Calculated properties

compound & symmetry & system & theory & remark & workfunction [eV] \\
\hline
Zr2IrPtSi2 & Pmn21 & (100) surface, 7.8 Å film & DFT-PBEsol & - & 4.48 \\
(1 0 0) Hf₂Zn surface & I4/mmm & film thickness 6.4 Å & r2SCAN+SOC & - & 3.97 \\
(0 0 1) ScMn₄P₂ surface & P4₂/mnm & film thickness 9.1 Å & DFT-r2SCAN & doubtful & 4.35 \\
(0 1 0) Ca₇Pd₂Au₂ surface & Imm2 & film thickness 15.2 Å & DFT-HSE06 & - & 3.04 \\